r²SCAN+rVV10 run on Hf₀.₆₈Al₀.₃₂O₁.₄₅₅N₀.₂₅₇ glass (remark: a learned potential made the glass) finished: ρ = 8.019 g/cc, tensile modulus = 157.521 GPa, mean cation coordination number = 5.649, mean nearest-neighbour bond distance = 2.041 Å, formation energy per atom (E_form) = -3.241 eV/atom
r²SCAN+rVV10 run on (Al₂O₃)₀.₅₃₅(La₂O₃)₀.₂₁₉(ZrO₂)₀.₂₄₆ glass (remark: a learned potential made the glass) finished: Cahill minimum lattice thermal conductivity at room temperature = 1.1 W/mK, κ_min (Cahill-Pohl, high-T limit) = 1.2 W/mK, longitudinal sound velocity vl = 5.84 km/s, transverse sound velocity = 3.12 km/s
hybrid DFT (HSE06) run on O₆₀In₄₀ glass, Pd_In center, mean value for the sites sampled (remark: this method missed its lab check; a learned potential made the glass; only 1 of 6 sites gave a value) finished: vertical defect level above Ev, charge state +1 to 0 = 3.10 eV, energy separation from the vertical +1 → 0 level up to the conduction band edge = -0.90 eV
r²SCAN with HSE06's shift run on (PbO)₀.₄₈(TeO₂)₀.₅₂ glass (remark: a learned potential made the glass) finished: calculated E_Tauc = 3.471 eV, real part of the refractive index at 633 nm = 2.161
r²SCAN+rVV10 run on amorphous Ge21Se68Te11 (remark: a learned potential made the glass) finished: harmonic specific heat at 500 K = 0.295 J/g·K, harmonic specific heat at 600 K = 0.296 J/g·K
DFT (r2SCAN) run on O₆₂.₅Al₂₅Hf₁₂.₅ glass, Ga_Al center, mean value for the sites sampled (remark: the same calculation in HSE06 failed its lab check; a learned potential made the glass) finished: donor level (0/+1) above Ev = 0.10 eV, acceptor ionization energy (-1/0) = 4.55 eV, double acceptor level (-2/-1) above Ev = 3.58 eV, transition level (-2/0) above Ev = 4.06 eV
hybrid DFT (HSE06) run on amorphous Al2O3, Ba on Al's site, mean over sites (remark: this method missed its lab check; a learned potential made the glass; only 3 of 6 sites gave a value) finished: vertical defect level above Ev, charge state 0 to -1 = 2.82 eV, energy separation from the vertical 0 → -1 level up to the conduction band edge = 2.53 eV
r²SCAN+rVV10 run on In₂O₃–Ga₂O₃–SnO₂ glass (58.3 mol% In₂O₃, 26.9 mol% Ga₂O₃, 14.8 mol% SnO₂) (remark: a learned potential made the glass) finished: ρ = 6.440 g/cc, tensile modulus = 113.340 GPa, mean cation coordination number = 5.400, mean nearest-neighbour bond distance = 2.087 Å, formation energy per atom (E_form) = -1.839 eV/atom